Computed values

With PBEsol, quasi-harmonic to first order, we obtain for tetragonal LaRuPO in P4/nmm, no. 129 a mean linear thermal expansivity at 300 K calculated with the PBEsol functional of 7.1 ppm/°C, a DFT-PBEsol average linear TEC in the range 300–1000 K of 7.8 ppm/°C and a mode-averaged Grüneisen parameter at 300 K calculated with the PBEsol functional of 1.07. With PBEsol, quasi-harmonic to first order, we obtain for ZrPdP in Pnma a mean linear thermal expansivity at 300 K calculated with the PBEsol functional of 10.1 ppm/°C, a DFT-PBEsol average linear TEC in the range 300–1000 K of 10.8 ppm/°C, a mode-averaged Grüneisen parameter at 300 K calculated with the PBEsol functional of 2.24 and a (∂P/∂T)_V at 300 K from PBEsol of 5.57 MPa/K. With PBEsol, quasi-harmonic to first order, we obtain for cubic Tl$_4$Te$_3$ in I$\bar{4}$3d, no. 220 a mean linear thermal expansivity at 300 K calculated with the PBEsol functional of 28.6 ppm/°C, a mode-averaged Grüneisen parameter at 300 K calculated with the PBEsol functional of 2.22 and a (∂P/∂T)_V at 300 K from PBEsol of 2.99 MPa/K. With PBEsol, quasi-harmonic to first order, we obtain for tetragonal CaPtSi$_3$ in I4mm, no. 107 a mean linear thermal expansivity at 300 K calculated with the PBEsol functional of 10.6 ppm/°C, a DFT-PBEsol average linear TEC in the range 300–1000 K of 11.6 ppm/°C, a mode-averaged Grüneisen parameter at 300 K calculated with the PBEsol functional of 1.61 and a (∂P/∂T)_V at 300 K from PBEsol of 3.46 MPa/K. With PBEsol, quasi-harmonic to first order, we obtain for tetragonal CaOsSi$_3$ in I4mm, no. 107 a mean linear thermal expansivity at 300 K calculated with the PBEsol functional of 10.0 ppm/°C, a DFT-PBEsol average linear TEC in the range 300–1000 K of 11.0 ppm/°C, a mode-averaged Grüneisen parameter at 300 K calculated with the PBEsol functional of 1.50 and a (∂P/∂T)_V at 300 K from PBEsol of 3.27 MPa/K. Calculations on orthorhombic Nd$_2$ThN$_3$ in Immm, no. 71 with PBEsol, quasi-harmonic to first order yield a mean linear thermal expansivity at 300 K calculated with the PBEsol functional of 7.5 ppm/°C, a DFT-PBEsol average linear TEC in the range 300–1000 K of 8.2 ppm/°C, a mode-averaged Grüneisen parameter at 300 K calculated with the PBEsol functional of 1.65 and a (∂P/∂T)_V at 300 K from PBEsol of 3.62 MPa/K. With PBEsol, quasi-harmonic to first order, we obtain for tetragonal HgTl$_3$Bi in I4mm, no. 107 a mean linear thermal expansivity at 300 K calculated with the PBEsol functional of 35.1 ppm/°C, a mode-averaged Grüneisen parameter at 300 K calculated with the PBEsol functional of 2.64 and a (∂P/∂T)_V at 300 K from PBEsol of 3.87 MPa/K. Calculations on rhombohedral GaGe$_2$Sb in R3m, no. 160 with PBEsol, quasi-harmonic to first order yield a mean linear thermal expansivity at 300 K calculated with the PBEsol functional of 6.9 ppm/°C, a DFT-PBEsol average linear TEC in the range 300–1000 K of 7.4 ppm/°C, a mode-averaged Grüneisen parameter at 300 K calculated with the PBEsol functional of 0.77 and a (∂P/∂T)_V at 300 K from PBEsol of 1.16 MPa/K. Calculations on trigonal BaHgSbH in P3m1, no. 156 with PBEsol, quasi-harmonic to first order yield a mean linear thermal expansivity at 300 K calculated with the PBEsol functional of 17.3 ppm/°C, a DFT-PBEsol average linear TEC in the range 300–1000 K of 18.4 ppm/°C, a mode-averaged Grüneisen parameter at 300 K calculated with the PBEsol functional of 1.43 and a (∂P/∂T)_V at 300 K from PBEsol of 1.98 MPa/K. With PBEsol, quasi-harmonic to first order, we obtain for orthorhombic Mo$_3$ZnGa$_2$B$_3$ in Cmcm, no. 63 a mean linear thermal expansivity at 300 K calculated with the PBEsol functional of 8.5 ppm/°C, a DFT-PBEsol average linear TEC in the range 300–1000 K of 9.5 ppm/°C, a mode-averaged Grüneisen parameter at 300 K calculated with the PBEsol functional of 1.83 and a (∂P/∂T)_V at 300 K from PBEsol of 5.38 MPa/K. With PBEsol, quasi-harmonic to first order, we obtain for cubic Nd$_4$N$_3$S in Pm$\bar{3}$m, no. 221 a mean linear thermal expansivity at 300 K calculated with the PBEsol functional of 15.5 ppm/°C, a DFT-PBEsol average linear TEC in the range 300–1000 K of 16.2 ppm/°C, a mode-averaged Grüneisen parameter at 300 K calculated with the PBEsol functional of 2.94 and a (∂P/∂T)_V at 300 K from PBEsol of 5.98 MPa/K. Calculations on hexagonal Zr$_2$SnB$_2$ in P$\bar{6}$m2, no. 187 with PBEsol, quasi-harmonic to first order yield a mean linear thermal expansivity at 300 K calculated with the PBEsol functional of 6.8 ppm/°C, a DFT-PBEsol average linear TEC in the range 300–1000 K of 7.9 ppm/°C, a mode-averaged Grüneisen parameter at 300 K calculated with the PBEsol functional of 1.45 and a (∂P/∂T)_V at 300 K from PBEsol of 3.17 MPa/K.